Ag3Ni2F7 (space group I4/mmm) by r2SCAN+U => hole eff. mass (ab plane) 9.8 m0